First-principles data

r2SCAN run on K2UTcO6 in P4/mmm finished: crystal density = 6.11 g/cm^3, decomposition energy (negative if stable) = 81 meV atom⁻¹, atomization energy per atom = 5.49 eV atom⁻¹, Fermi-level density of states = 0.36 per eV per atom
r2SCAN run on SbAsO3 in P21/c finished: crystal density = 4.49 g/cm^3, decomposition energy (negative if stable) = 34 meV atom⁻¹, atomization energy per atom = 4.11 eV atom⁻¹
r2SCAN run on InPaF6 in P42/m, no. 84 finished: volume = 18 Å³ per atom
r2SCAN run on Fe3Rh in P4/mmm, no. 123 finished: crystal density = 8.93 g/cm^3, decomposition energy (negative if stable) = -14 meV atom⁻¹, atomization energy per atom = 5.02 eV atom⁻¹, Fermi-level density of states = 0.32 per eV per atom
r2SCAN run on LaMnSnO in P4/nmm, no. 129 finished: volume = 22 Å³ per atom
r2SCAN run on KLaHf2S6 in P-31m, no. 162 finished: modulus of elasticity in shear = 11 GPa, modulus of elasticity = 28 GPa
r2SCAN run on ScMgRuCu in F-43m finished: volume = 16 Å³ per atom
PBE run on CaYAlO4 (CALYO) in I4mm, no. 107 finished: volume = 11 Å³ per atom
HSE06+D3 run on (PCl3)(BrCl) in P1, no. 1 finished: formation enthalpy = -0.5 eV atom⁻¹
r2SCAN run on scheelite lutetium niobate in I41/a, no. 88 finished: volume = 12 Å³ per atom
r2SCAN run on Cs2Mn4SnTe3 in Amm2, no. 38 finished: maximum magnetic moment on an individual atom = 4.22 μ_B, magnetisation μ_0M = 0.00 T, energy change from FM to the most stable non-FM ordering = -285 meV per magnetic atom
r²SCAN+U run on Ag3FeOF4 in Pc, no. 7 finished: magnetic moment = 0.0 μB/atom